Computed values

Sc5Zr3 in No. 25 by r2SCAN -> formation energy 0.0 eV per atom
BaYAgO3 in P21/m by r2SCAN -> formation energy -2.6 eV per atom
CuMg6ZnO8 in No. 123 by r2SCAN+U -> formation energy -2.6 eV per atom
ordered K2Sn0.5Si0.5S3 in No. 1 by r2SCAN+rVV10 -> formation energy -1.2 eV per atom
Na2SnGeO5 in No. 129 by r2SCAN -> formation energy -1.9 eV per atom
Ca2AuGa3 in No. 69 by r2SCAN -> formation energy -0.7 eV per atom
BaAgAu2Ga2 in No. 164 by r2SCAN -> formation energy -0.5 eV per atom
La3MgO in No. 65 by r2SCAN+rVV10 -> formation energy -1.3 eV per atom
Ti4Nb2C3P3 in C2/c by r2SCAN -> formation energy -1.1 eV per atom
LaIr2P in No. 63 by r2SCAN -> formation energy -1.1 eV per atom
La4RhAsTe2 in No. 10 by r2SCAN+rVV10 -> formation energy -1.5 eV per atom
CmFePO in No. 129 by r2SCAN -> formation energy -2.0 eV per atom
Fr2GaCl5 in No. 107 by r2SCAN+rVV10 -> formation energy -1.9 eV per atom
Bi2IrS4Br in No. 12 by r2SCAN+rVV10 -> formation energy -0.5 eV per atom
Fe3Co4Ge2 in No. 164 by r2SCAN -> formation energy -0.2 eV per atom
SrPdZn in P-6m2 by r2SCAN -> formation energy -0.6 eV per atom